Calculated properties

1. amorphous ZrF4, reaction Zr* + F* + HBr(g) → ZrBr* + HF(g) at a top Zr atom (originally bonded to 6 F), 1.39 nm² supercell: r2SCAN+rVV10 (remark: not checked against measurements; one site of one small amorphous model) reaction energy of the ligand's uptake 0.24 eV